MnO(SO4) (P-1) by r2SCAN+U -> principal EFG component Vzz at the S site -2.74 ×10²¹ V/m², asymmetry parameter η of the S EFG tensor 0.24, absolute value of the nuclear quadrupole coupling constant of sulfur 4.60 MHz, highest-frequency S NQR line 2.32 MHz
TiNb2Rh9 (P4/mmm) by r2SCAN -> ρλ along the worst axis 11.5 ×10⁻¹⁶ Ω m²
TiBe12 (I4/mmm) by r2SCAN -> ρλ along the worst axis 16.8 ×10⁻¹⁶ Ω m²
low-cristobalite aluminum phosphate by r2SCAN -> dNN(P–O) 1.53 Å, dNN(Al–O) 1.74 Å
BaRhAg2In4 (R-3m) by r2SCAN -> principal EFG component Vzz at the Ba site -0.04 ×10²¹ V/m², principal EFG component Vzz at the Rh site -0.65 ×10²¹ V/m², asymmetry parameter η of the Rh EFG tensor 0.00, principal EFG component Vzz at the Ag site -0.18 ×10²¹ V/m², asymmetry parameter η of the Ag EFG tensor 0.00
gamagarite (Ba2FeV2O8(OH)) by r2SCAN+U -> bulk modulus divided by modulus of rigidity 2.02, longitudinal sound velocity 5.40 km s⁻¹, transverse sound velocity 2.95 km s⁻¹, Debye velocity 3.29 km s⁻¹, Debye characteristic temperature 409 K, amorphous limit of the lattice thermal conductivity 1.1 W m-1 K-1
VWSe4 (P-6m2) by r2SCAN+rVV10 -> μ_0M_s 0.094 T, spin polarization at the Fermi level -37 %
CrCoRuSi (F-43m) by r2SCAN -> chromium site moment 2.00 Bohr magnetons, cobalt site moment 1.21 Bohr magnetons, ruthenium site moment -0.11 Bohr magnetons, silicon site moment -0.04 Bohr magnetons
LaAu3Sn2 (Immm) by r2SCAN -> Sn 5s PDOS per atom integrated over occupied states 1.5, centre of gravity of the occupied Sn 5s states with respect to the Fermi energy -7.28 eV, Sn 5p PDOS per atom integrated over occupied states 2.8, centre of gravity of the occupied Sn 5p states with respect to the Fermi energy -2.99 eV
K2PuO4(O2) (C2/m) by r2SCAN -> energy above the hull (EAH) 57 meV atom⁻¹, cohesive energy of the solid 4.32 eV/atom, density ρ 4.14 g cm⁻³, formation energy per atom including spin-orbit coupling -1.923 eV/atom
Y3Zr3IrTe2 (P-62m) by r2SCAN -> B0 84 GPa
Zn2NiSeO6 (C2/c) by r2SCAN+U -> absolute value of the nuclear quadrupole coupling constant of nickel 11.0 MHz, highest-frequency Ni NQR line 5.51 MHz, principal EFG component Vzz at the Se site -4.38 ×10²¹ V/m², asymmetry parameter η of the Se EFG tensor 0.12